According to HSE06, interstitial Pt in β-Si3N4 (space group P63/m) (charge +1, spin 1/2, about Ci symmetry, nucleus: Si with 4 N at 1.71 to 1.77 Å, 2.82 Å from the atom with the most spin, mean of 2 alike) (remark: the isotropic part lacks core polarization) has a ²⁹Si HFC Axx (principal value of smallest magnitude) of 0.19 MHz, an intermediate-magnitude principal value of the ²⁹Si hyperfine tensor of 1.73 MHz and a ²⁹Si A-tensor eigenvalue of greatest magnitude of 1.97 MHz. At the HSE06 level, a V(Si)-O(C) pair in beta-silicon carbide (3C polytype, charge 0, spin 1, about C3v symmetry, nucleus: Si with 4 C at 1.83 to 1.91 Å, 1.83 Å from the atom with the most spin, mean of 6 alike) (remark: the isotropic part lacks core polarization) shows a ²⁹Si HFC Axx (principal value of smallest magnitude) of 10.1 MHz, an intermediate-magnitude principal value of the ²⁹Si hyperfine tensor of 11.2 MHz and a ²⁹Si A-tensor eigenvalue of greatest magnitude of 11.9 MHz. According to HSE06, a V(Si)-Zn(Si) pair in silicon (Si) (charge -1, spin 1/2, about Cs symmetry, nucleus: Si with 3 Si at 2.36 to 2.41 Å and 1 Zn at 2.76 Å, 3.62 Å from the atom with the most spin, mean of 2 alike) (remark: rough, as it's sensitive to the k-mesh; the isotropic part lacks core polarization) has a ²⁹Si HFC Axx (principal value of smallest magnitude) of -59.7 MHz, an intermediate-magnitude principal value of the ²⁹Si hyperfine tensor of -60.7 MHz and a ²⁹Si A-tensor eigenvalue of greatest magnitude of -77.4 MHz. According to HSE06, a H(i)-P(Si) pair in zinc blende Si0.5Ge0.5 (an ordered alloy, charge +1, spin 1/2, about C3v symmetry, nucleus: Si with 4 Ge at 2.38 to 2.40 Å, 6.57 Å from the atom with the most spin, mean of 3 alike) (remark: this charge is never the stable one; rough, as it's sensitive to the k-mesh; the isotropic part lacks core polarization) has a ²⁹Si HFC Axx (principal value of smallest magnitude) of -9.90 MHz, an intermediate-magnitude principal value of the ²⁹Si hyperfine tensor of -10.6 MHz and a ²⁹Si A-tensor eigenvalue of greatest magnitude of -11.1 MHz. At the HSE06 level, an O(i)-Hf(Si) pair in alpha-quartz silica (space group #154) (charge -1, spin 1/2, about C1 symmetry, nucleus: Si with 5 O at 1.65 to 1.79 Å, 1.79 Å from the atom with the most spin) (remark: the isotropic part lacks core polarization) shows a ²⁹Si HFC Axx (principal value of smallest magnitude) of 40.7 MHz, an intermediate-magnitude principal value of the ²⁹Si hyperfine tensor of 44.2 MHz and a ²⁹Si A-tensor eigenvalue of greatest magnitude of 45.3 MHz. According to HSE06, V(N) in sinoite (disilicon dinitride oxide) (charge -2, spin 1/2, about C1 symmetry, nucleus: Si with 1 O at 1.64 Å and 3 N at 1.68 to 1.75 Å, 3.24 Å from the atom with the most spin) (remark: the isotropic part lacks core polarization) has a ²⁹Si HFC Axx (principal value of smallest magnitude) of -58.0 MHz, an intermediate-magnitude principal value of the ²⁹Si hyperfine tensor of -58.1 MHz and a ²⁹Si A-tensor eigenvalue of greatest magnitude of -66.8 MHz.